First-principles data

crystal	symmetry	functional	partial DOS of Ag 4d states at E<sub>F</sub> per eV and Ag atom
Mg<sub>2</sub>Ag<sub>3</sub>	I4/mmm	DFT (r2SCAN)	0.028